DFT results

compound; space group; system; functional; remark; result
L12 ZnPt3; Pm-3m; -; OFR2; -; average DOS within approximately ±0.4 eV of the Fermi level 0.766 states/eV per atom
tetragonal LaNiO2; P4/mmm; palladium substitutional on nickel (PdNi), 1-in-8 replacement; PBEsol; -; "average DOS within approximately ±0.4 eV of the Fermi level 0.228 states/eV per atom; net spin magnetization integrated over the cell 0.100 Bohr magnetons; maximum site-projected spin moment 0.664 Bohr magnetons"
hexagonal SrRuGe3; P6_3/mmc; -; r2SCAN; doubtful: the average over energy may be far from the value at the Fermi level itself, and can even change the other way; average DOS within approximately ±0.4 eV of the Fermi level 0.354 states/eV per atom
tetragonal Ca3Ag2Ga; P4/mmm; lanthanum substitutional on calcium (LaCa) (next to 8 Ag), x_La = 3.7%; LDA; -; average DOS within approximately ±0.4 eV of the Fermi level 0.613 states/eV per atom